Task: estimate the optB88-vdW//rev-vdW-DF2 result for HiPr-amd adsorbed on Al/Cu-terminated η2-CuAl(001) (axes b < c < a) (HiPr-amd: N,N'-diisopropylacetamidine) (remark: the same calculation in rev-vdW-DF2 missed its lab check on binding energies).
Answer: harmonic free energy of adsorption at 10 Pa and 200 °C -0.61 eV, harmonic free energy of adsorption at 10 Pa and 300 °C -0.27 eV and harmonic free energy of adsorption at 10 Pa and 400 °C 0.05 eV

Task: estimate the DFT-HSE06 result for N_O-Ga_In in bixbyite In2O3 in Ia-3 (charge +2, spin 1/2, on the In site with 6 O at a mean 2.19 Å, about C1 symmetry, nucleus: In with 6 O at 2.13 to 2.34 Å, 3.32 Å from the atom with the most spin) (remark: the isotropic part lacks core polarization).
Answer: ¹¹⁵In hyperfine A-tensor eigenvalue with the smallest absolute value 69.3 MHz, ¹¹⁵In A-tensor principal component (middle in magnitude) 70.0 MHz and ¹¹⁵In hyperfine A-tensor eigenvalue with the largest absolute value 92.7 MHz